First-principles data

compound & case & theory & remark & result \\
\hline
amorphous In-Ga-Zn oxide (In:Ga:Zn = 2:2:1) & O atom (bonded to 3 In and 1 Ga; to 2 In and 1 Ga without the defect; 2.92 Å from the defect) at interstitial H (charge -1; as a hydroxyl; nearest metals In at 2.6 Å, In at 2.6 Å, In at 2.7 Å, Ga at 2.8 Å and In at 2.8 Å) & r2SCAN & such values missed their lab check; a learned potential made the glass; it may ionize in a larger cell; metals trap two of the electrons, and in HSE06 such forms are almost never as stable as charge +1 & oxygen-17 quadrupolar coupling C_Q -2.94 MHz; EFG asymmetry parameter η 0.41 \\
a-In–Ga–Zn–O with cation ratio In:Ga:Zn = 4:2:3 & O atom (bonded to 2 In and 1 Zn; to 2 In and 2 Zn without the defect; 2.35 Å from the defect) at an O vacancy (charge 0; the missing O was bonded to 2 In and 2 Zn; nearest metals In at 2.1 Å, Zn at 2.1 Å, Zn at 2.6 Å, In at 3.2 Å and In at 3.5 Å) & r2SCAN & such values missed their lab check; a learned potential made the glass; it may ionize in a larger cell; includes a lasting rearrangement of the glass & oxygen-17 quadrupolar coupling C_Q 5.78 MHz; EFG asymmetry parameter η 0.51 \\
non-crystalline Ga-Zn oxide of metal composition Ga:Zn = 2:1 & O atom (bonded to 3 Ga and 1 Zn; to 2 Ga and 1 Zn without the defect; 3.29 Å from the defect) at interstitial H (charge -1; as a hydroxyl; nearest metals Ga at 2.4 Å, Zn at 2.4 Å, Ga at 2.7 Å, Ga at 2.9 Å and Ga at 2.9 Å) & r2SCAN & such values missed their lab check; a learned potential made the glass; metals trap two of the electrons, and in HSE06 such forms are almost never as stable as charge +1; includes a lasting rearrangement of the glass & oxygen-17 quadrupolar coupling C_Q 2.34 MHz; EFG asymmetry parameter η 0.16 \\
amorphous InGaZnO$_4$ with a low mass density of 5.53 g cm⁻³ & O atom (bonded to 1 In, 1 Ga and 1 Zn; to 2 In, 1 Ga and 1 Zn without the defect; 2.88 Å from the defect) at an O vacancy holding one H (charge -1; as H on metal; the missing O was bonded to 2 In, 1 Ga and 1 Zn; nearest metals Zn at 1.6 Å, In at 2.0 Å, In at 2.7 Å, Ga at 3.3 Å and Zn at 3.4 Å) & HSE06 on r2SCAN geometries & such values missed their lab check; a learned potential made the glass; metals trap two of the electrons, and in HSE06 such forms are almost never as stable as charge +1; includes a lasting rearrangement of the glass; the sign means little, as η is near 1 & oxygen-17 quadrupolar coupling C_Q 5.88 MHz \\